First-principles data

When gaseous Si(NMe2)(OH)3 is calculated with PBE0-D3(BJ), the dipole moment is 0.89 D, the E(HOMO) is -6.48 eV, the calculated HOMO–LUMO gap is 6.10 eV, the ZPE is 332.9 kJ/mol, the standard absolute molar entropy, 298 K is 407 J/(mol K) and the calculated harmonic wavenumber of the strongest IR absorption band is 838 cm^-1.

We ran RPBE on rescaled r²SCAN geometries on a freestanding 1.16-nm-thick (100)-oriented thin film of cubic Ir (Fm3̄m, cubic) (slab of 6 atomic layers, ordered H adlayer (6.7 atoms/nm²) on the top surface) (remark: not checked against measurements) and found that its surface binding energy per adsorbed H atom with respect to ½ H₂ (negative if favourable, not ZPE-corrected) is -0.52 eV.

When the reaction MoO* → Mo* + O* on Mo/Si-terminated tetragonal MoSi2(110) is calculated with harmonic transition-state theory on optB88-vdW//rev-vdW-DF2 (remark: the same calculation in rev-vdW-DF2 missed its lab check on barriers; only an estimate, as no saddle converged), the log10 of the forward rate constant in s⁻¹ at 200 °C is 5.2, the log10 of the forward rate constant in s⁻¹ at 300 °C is 6.5, the log10 of the forward rate constant in s⁻¹ at 400 °C is 7.4 and the log10 of the site-normalized backward rate constant in s⁻¹ at unit coverages, 300 °C is 7.9.

We ran PBEsol on HSE06 geometries on interstitial C (charge 0; 0.8 Å into the amorphous SiO2 from the interface; nearest its centre are C at 0.0 Å, O at 1.2 Å and C at 1.5 Å) in a stack of SiO2 on 4H-SiC(11-20) (remark: atoms' shifts narrowly missed their lab check; one small model of the interface; atoms move off their sites) and found that its defect-induced ΔE_B(Si 2p) (initial state, one atom 3.6 Å from the defect center, higher of 2 distinct values there) is 0.03 eV, its initial-state O 1s BE with the defect minus that without it, for one atom 3.7 Å from the defect center is -0.05 eV and its initial-state C 1s BE with the defect minus that without it, for one atom 3.7 Å from the defect center is 0.02 eV.

When the reaction Ge-H* + AlMe3 → Ge-AlMe2* + CH4 (ligand exchange on a hydrogen-ended surface) on Ge(100)-2×1 with both atoms of every dimer capped by a single H (surface cell area 1.28 nm²) is calculated with HSE06-D3(BJ)//r²SCAN+rVV10 (remark: not checked against measurements), the forward reaction barrier from the adsorbed state is 0.83 eV, the apparent barrier referenced to separated reactants is 0.12 eV, the reverse activation energy from the adsorbed products is 1.46 eV and the energetic span δE, max(E_j − E_i) with state j after state i, desorption included is 0.83 eV.

We ran r²SCAN ΔSCF on r²SCAN+rVV10 geometries on an Al atom (bonded to H and 3 Cl) of intact adsorbed AlCl3 on (2×1)-reconstructed Si(100) surface with each dimer atom capped by one H (areal coverage of 0.85 per square nanometer) (remark: not checked against measurements) and found that its ΔE_B(Al 2p3/2) relative to Al bound to 3 Cl in AlCl₃(g) is -2.78 eV, its initial-state part of BE(Al 2p3/2) − BE(2p3/2 of Al bonded to 3 Cl in AlCl₃ gas) is -0.95 eV and its final-state relaxation contribution to the Al 2p3/2 chemical shift from aluminum bonded to 3 chlorine atoms in the free AlCl₃ molecule is -1.83 eV.

We ran r²SCAN+rVV10 on Hf₀.₅Zr₀.₅O₂ (Pca2₁) doped with Ce at 6.25% of the cation sublattice ((001) film, +1% biaxial strain, one Hf₁₅Zr₁₅Ce₂O₆₄ SQS) and found that its ECN of O is 3.4 and its average bond length of O is 2.152 Å.

When fluorinated monoclinic ZrO₂(001), with 7.5 bridging F per nm², after adsorbing 5.6 HF per nm² (surface unit cell of 1.07 nm²) is calculated with r²SCAN+rVV10 (remark: a rebuilt layer, which a real surface needn't reach), the broken back-bond count per simulation cell is 2.